First-principles data

Q: What does SevenNet-l3i5 (machine-learned potential) give for CaCuNiGa2 in I-4m2, #119?
A: The formation energy is -0.37 eV/atom.

Task: estimate the DFT-PBEsol result for Sc2S2Te in Immm, #71.
Answer: formation energy -1.72 eV/atom